Computed values

gallium zinc oxide (amorphous, 1 Ga per 1 Zn), Ga atom (bonded to 4 O at 1.84 to 1.91 Å) (the lower in coupling of 2 such), defect-free, quenched sample 8 / r²SCAN with semicore states (remark: such values missed their lab check; a learned potential made the glass) / C_Q(⁷¹Ga): -23.7 MHz
amorphous In-Ga oxide (In:Ga = 1:5), Ga atom (bonded to 5 O; 3.92 Å from the defect) at interstitial H (charge +1; as a hydroxyl; nearest metals Ga at 2.3 Å, Ga at 2.5 Å, Ga at 2.5 Å, Ga at 2.7 Å and Ga at 3.2 Å) / DFT-r2SCAN (remark: such values missed their lab check; a learned potential made the glass; the sign means little, as η is near 1) / C_Q(⁷¹Ga): -7.7 MHz / EFG tensor asymmetry: 0.94
amorphous Ga-Zn oxide (Ga:Zn = 5:1), Ga atom (with a share of the trapped electrons; neighbours O at 1.92, 1.95, 2.00 and 2.01 Å; nearest metal Ga at 2.53 Å; 1.65 Å from the defect) at an O vacancy (charge 0; the missing O was bonded to 3 Ga; nearest metals Ga at 1.5 Å, Ga at 1.6 Å, Ga at 2.3 Å, Ga at 3.4 Å and Ga at 3.4 Å) / HSE06 on r²SCAN geometries (remark: such values missed their lab check; a learned potential made the glass) / C_Q(⁷¹Ga): -18.3 MHz / EFG tensor asymmetry: 0.44
indium gallium oxide (amorphous, 2 In per 1 Ga), Ga atom (bonded to 4 O; 3.53 Å from the defect) at an O vacancy (charge 0; the missing O was bonded to 1 In and 2 Ga; nearest metals Ga at 1.5 Å, In at 2.1 Å, Ga at 2.1 Å, In at 3.0 Å and In at 3.5 Å) / DFT-r2SCAN (remark: such values missed their lab check; a learned potential made the glass; the sign means little, as η is near 1) / C_Q(⁷¹Ga): 12.1 MHz / EFG tensor asymmetry: 0.92